Computed values

Ir/Co3/Cu1 stack
functional: PBEsol
strain energy of the magnetic and capping layers: 2.10 J/m^2